Calculated properties

According to DFT-HSE06, monoclinic Cu2HfSe3 (C2/m, #12) has a calculated smallest valence-to-conduction band separation at the same k-point of 1.44 eV.

At the DFT-HSE06 level, tetragonal TlCuS (P4/nmm, #129) shows a calculated smallest valence-to-conduction band separation at the same k-point of 1.39 eV.

According to DFT-r2SCAN, a (210)-oriented cubic MnFeCo2 surface (Fm-3m, #225) has an electron work function of 4.13 eV.

According to r2SCAN+rVV10, rhombohedral LaY3Rh3PtSbTe3 (R3m, #160) has a magnetization M of 0.00 μ_B/atom.

According to r2SCAN+D4, rhombohedral germanium monosulfide (GeS) (R3m, #160) has a density ρ of 4.19 g cm⁻³ and an E_hull (compound itself excluded from the hull) of 95 meV atom⁻¹. Measurements on GeS (amorphous) find a density of 3.31 g/cm³.

At the DD-RSH-CAM with spin-orbit coupling level, cubic K6MgBr2Cl6 (Fm-3m, #225) shows a calculated minimum direct energy gap less the fundamental gap with the dielectric-dependent range-separated hybrid DD-RSH-CAM of 0.00 eV.

At the scattering in proportion to the density of states in r2SCAN with spin-orbit coupling level, orthorhombic Ba3Al2Sb4 (Pnma, #62) (temperature: 900) shows a Seebeck coefficient S at 900 K and zero doping for a scattering rate proportional to the density of states of 462 μV/K.

At the DFT-r2SCAN level, CuPt-type In0.5Ga0.5P shows a largest principal value of the r2SCAN BTE lattice thermal conductivity tensor at room temperature of 45.74 W m-1 K-1.

At the DFT-r2SCAN level, HgZnTi2O6 (R3) shows a density ρ of 6.92 g cm⁻³, an E_hull (compound itself excluded from the hull) of 80 meV atom⁻¹ and a cohesive energy per atom of 5.17 eV atom⁻¹.

According to DFT-r2SCAN, monoclinic Ba(O2)3 (C2/c, #15) has a mean atomic volume of 16.3 Å³ per atom.

At the r2SCAN with the RPA's correction level, the neutral V_O defect in calcite-type aluminum orthoborate shows a vacancy formation energy for the most electronegative species with RPA correction of 7.23 eV.

According to DFT-r2SCAN, tetragonal ZnIn2SiAs4 (I-42m, #121) has a density ρ of 5.21 g cm⁻³, an E_hull (compound itself excluded from the hull) of 28 meV atom⁻¹ and a cohesive energy per atom of 3.10 eV atom⁻¹.